Calculated properties

gaseous GaCl2(NiPr2), name: dichloro(diisopropylamido)gallium / ωB97X-D3(BJ) / Ga Hirshfeld charge 0.51 e / q_Hirshfeld per Cl atom -0.21 e / HPA charge on N(iPr)₂ -0.09 e
gaseous GaCl2(iPr-amd)⁻, doublet, anion of: dichloro(N,N'-diisopropylacetamidinato)gallium / ωB97X-D3(BJ) / Ga Hirshfeld charge 0.23 e / least positive Hirshfeld partial charge among the chlorine atoms -0.40 e / most positive Hirshfeld charge on a single Cl atom -0.38 e / Hirshfeld charge on the iPr-amd (N,N'-diisopropylacetamidinato) ligand -0.44 e / Hirshfeld spin population on the Ga atom 0.64 / lowest Hirshfeld spin population among the chlorine atoms 0.07